DFT results

PBEsol run on SnS-type Sn2SeTe monolayer, SnSe side up and SnTe side down, high-symmetry nonpolar form, at the FE lattice parameters (remark: not checked against measurements) finished: energy relative to the polar form = 13.85 meV per 4-atom cell
r2SCAN+rVV10 run on an SnS-type monolayer of SnSiSSe (Si and Se above, Sn and S below), lowest form kept from a search in a 2×2 cell, on the polar form's lattice, space group P1 (remark: not checked against measurements; the gap closes away from the polar form, so it's sensitive to the k-mesh; only roughly relaxed, and may have returned to the polar or another known form) finished: energy relative to the polar form = -100.00 meV per 4-atom cell
LDA run on an SnS-type monolayer of SiGeTe2 (Si and Te above, Ge and Te below), in a form with the polar displacement along the diagonal, on its own relaxed lattice (remark: not checked against measurements; the gap closes, so it's sensitive to the k-mesh) finished: energy relative to the polar form = 5.77 meV per 4-atom cell
LDA run on monolayer SnTe in the SnS structure, at -2% strain along the armchair axis with the other axis held, in a form that is relaxed from a start with the two planes slid opposite ways, and the metals close together between the chalcogens, on the polar form's lattice (remark: not checked against measurements; the gap closes, so it's sensitive to the k-mesh; it has no polar well) finished: energy relative to the polar form = 271.62 meV per 4-atom cell
r2SCAN run on SnS-type Si2SeTe monolayer, SiSe side up and SiTe side down, in a form that is relaxed from a start with the two planes slid opposite ways, and the metals close together between the chalcogens, on the polar form's lattice (remark: not checked against measurements; the gap closes away from the polar form, so it's sensitive to the k-mesh) finished: energy relative to the polar form = -590.27 meV per 4-atom cell
r2SCAN+rVV10 run on monolayer PbSnTe2 in the SnS structure, Sn and Te on top, Pb and Te at the bottom, high-symmetry nonpolar form, at the FE lattice parameters (remark: not checked against measurements) finished: energy relative to the polar form = 6.27 meV per 4-atom cell
r2SCAN+rVV10 run on monolayer SiGeS2 in the SnS structure, Si and S on top, Ge and S at the bottom, in a form that is relaxed from a start with the two planes slid opposite ways, and the metals close together between the chalcogens, on the polar form's lattice (remark: not checked against measurements; the gap closes away from the polar form, so it's sensitive to the k-mesh) finished: energy relative to the polar form = -184.84 meV per 4-atom cell